Simulation summary

Crystal & Space group & System & Theory & Result \\
\hline
Al$_6$Te$_2$S & C2/m, No. 12 & same cell size and shape as Sc$_6$Te$_2$S & DFT (r2SCAN) & electronic DOS in a window of about ±0.2 eV centered on the Fermi energy 0.340 states/eV per atom \\
titanium indium silicide (Ti$_2$InSi) & P4/mmm, No. 123 & same cell size and shape as Ti$_2$InGa & hybrid DFT (HSE06) & electronic DOS in a window of about ±0.2 eV centered on the Fermi energy 0.294 states/eV per atom; avg. Fermi velocity v$_F$ 5.791 10⁵ m/s \\
Ta-Ru-Co-Ga compound TaRuCoGa & F-43m, No. 216 & -2% biaxial strain parallel to (111) & DFT (PBEsol) & electronic DOS in a window of about ±0.2 eV centered on the Fermi energy 0.557 states/eV per atom; avg. Fermi velocity v$_F$ 2.669 10⁵ m/s; spin polarization near E$_F$ 45.94 %; highest spin magnetic moment among all atomic sites 0.749 μB; MAE (positive for easy axis) -0.018 meV atom⁻¹; K$_u$ -0.218 MJ/m³ \\
magnesium gold antimonide (MgAuSb) & F-43m, No. 216 & - & HSEsol & electronic DOS in a window of about ±0.2 eV centered on the Fermi energy 0.098 states/eV per atom \\
Ca-In compound CaIn$_2$ & P6$_3$/mmc, No. 194 & +4.5% biaxial strain parallel to (11-20) & PBEsol+SOC & electronic DOS in a window of about ±0.2 eV centered on the Fermi energy 0.202 states/eV per atom \\
ruthenium boride (Ru$_2$B$_3$) & P6$_3$/mmc, No. 194 & at a pressure of 15 GPa & r2SCAN-L & electronic DOS in a window of about ±0.2 eV centered on the Fermi energy 0.194 states/eV per atom \\
rubidium scandium bismuth sulfide (Rb$_2$Sc$_2$Bi$_2$S) & I4/mmm, No. 139 & - & DFT (LDA) & electronic DOS in a window of about ±0.2 eV centered on the Fermi energy 0.266 states/eV per atom \\
CuAu-type NbIr & - & -2.4% biaxial strain parallel to (100) & MS2 & electronic DOS in a window of about ±0.2 eV centered on the Fermi energy 0.781 states/eV per atom; avg. Fermi velocity v$_F$ 6.255 10⁵ m/s \\
zirconium titanium niobium germanide (Zr$_3$TiNb$_2$Ge$_4$) & Amm2, No. 38 & - & optB88-vdW & electronic DOS in a window of about ±0.2 eV centered on the Fermi energy 0.482 states/eV per atom \\
nickel indium arsenide (Ni$_5$InAs) & P4/mmm, No. 123 & - & DFT (LDA) & electronic DOS in a window of about ±0.2 eV centered on the Fermi energy 0.241 states/eV per atom \\
Sr-Rh-Zn compound Sr$_2$RhZn & R3m, No. 160 & - & DFT (r2SCAN) & electronic DOS in a window of about ±0.2 eV centered on the Fermi energy 0.718 states/eV per atom; avg. Fermi velocity v$_F$ 4.280 10⁵ m/s \\
W-Ti compound WTi$_8$ & I4/mmm, No. 139 & - & hybrid DFT (HSE06) & electronic DOS in a window of about ±0.2 eV centered on the Fermi energy 1.404 states/eV per atom \\
BaIr$_2$BAs & I4mm, No. 107 & +1.8% shear, axes [110] and [001] & DFT (LDA) & electronic DOS in a window of about ±0.2 eV centered on the Fermi energy 0.278 states/eV per atom; energy relative to the unstrained structure 0.949 meV atom⁻¹; shear stress τ 0.916 GPa \\
Cd$_5$S$_2$SeTe$_2$ & I4mm, No. 107 & - & DFT (LDA) & electronic DOS in a window of about ±0.2 eV centered on the Fermi energy 0.155 states/eV per atom \\
Ca-In compound Ca$_2$In & P-62m, No. 189 & same cell size and shape as Sr$_2$In & hybrid DFT (HSE06) & electronic DOS in a window of about ±0.2 eV centered on the Fermi energy 0.498 states/eV per atom; Voigt–Reuss–Hill shear modulus 10.91 GPa; modulus of elasticity (Hill average) 24.78 GPa; single-crystal elastic constant C11 27.12 GPa; single-crystal elastic constant C12 5.76 GPa; single-crystal elastic constant C13 5.91 GPa \\
magnesium rhodium cobalt carbide (MgRh$_2$CoC) & P4/mmm, No. 123 & - & LDA+SOC & electronic DOS in a window of about ±0.2 eV centered on the Fermi energy 0.849 states/eV per atom; highest spin magnetic moment among all atomic sites 0.271 μB; magnitude of the largest atomic orbital magnetic moment 0.030 μB \\